At the r²SCAN level, ZnGa<sub>2</sub>P<sub>2</sub>S (Cmc2<sub>1</sub>) shows a calculated energy gap of 2.20 eV.
According to phonons alone in r2SCAN, at 300 K, intermetallic Rh<sub>4</sub>ZnAl<sub>3</sub> (Im-3m) (spin-orbit: if heavy) has a phonon-limited electrical resistivity at 300 K (r2SCAN, including any spin-orbit correction) of 3.78 μΩ-cm and an electron mean free path λ at 300 K (r2SCAN, with any SOC correction) of 57.7 nm.
At the r²SCAN level, the (113) surface of Zr4Si7 (P-4m2) shows a workfunction of 4.20 eV.
According to PBEsol, yttrium nickel arsenide (YNiAs) (P6<sub>3</sub>/mmc) has a mean atomic volume of 17.6 Å³ per atom.